Calculated properties

crystal	space group	method	result
WFeNiIr	I-4m2, no. 119	r²SCAN	quadrupole coupling size (Ni) 5.78 MHz; highest NQR line (Ni) 2.89 MHz
Ag2SnBi	Pbcm, no. 57	r²SCAN+rVV10	interband ε2 (0.5 eV) 142; interband ε2 (0.75 eV) 86; interband ε2 (1 eV) 53; interband ε2 (1.25 eV) 36; interband ε2 (1.5 eV) 27; interband ε2 (2 eV) 16
Co3Ni	P4/mmm, no. 123	r²SCAN	plasma frequency 7.23 eV; rms Fermi velocity 5.50 ×10⁵ m/s; resistivity times mean free path 6.73 ×10⁻¹⁶ Ω m²; lowest plasma frequency 7.18 eV; highest plasma frequency 7.25 eV; resistivity times mean free path along best axis 6.40 ×10⁻¹⁶ Ω m²
Li2Mn2N3	C2/m	HSE06	calculated band gap 0.00 eV